First-principles data

Calculations on zirconium substituting for titanium in TiPt5P in P4/mmm, No. 123 (1 out of 4) with hybrid DFT (HSE06) yield an electronic DOS in a window of about ±0.4 eV centered on the Fermi energy of 0.380 states/eV per atom.
With DFT (PBEsol), we obtain for a (001)-cut slab of YbPdZn (ca. 8 Å thick) a vacuum work function of 2.86 eV.